Q: What does rev-vdW-DF2 give for SbI in C2/m?
A: The mean atomic volume is 38.2 Å3/atom.

Task: estimate the DFT-r2SCAN result for ZnPt(CN)4 in P42/mcm.
Answer: mean atomic volume 19.3 Å3/atom

Q: What does DFT-r2SCAN give for trigonal tin telluride SnTe2 in P-3m1, trigonal?
A: The mean atomic volume is 34.4 Å3/atom.

Q: What does DFT-HSE06 give for cubic copper titanium telluride Cu4TiTe4 in P-43m, cubic?
A: The mean atomic volume is 24.3 Å3/atom.

Q: What does r²SCAN+rVV10 give for trigonal P2Se6Zn2 in P-31m, trigonal?
A: The mean atomic volume is 22.9 Å3/atom.

Task: estimate the DFT-PBEsol result for cubic intermetallic LaPd3Be in Pm-3m, cubic.
Answer: mean atomic volume 17.0 Å3/atom

Task: estimate the r²SCAN+rVV10 result for orthorhombic lanthanum copper carbide LaCuC2 in Amm2, orthorhombic.
Answer: mean atomic volume 14.4 Å3/atom

Task: estimate the r²SCAN+rVV10 result for orthorhombic potassium copper sulfide KCuS in Pnma, orthorhombic.
Answer: mean atomic volume 28.6 Å3/atom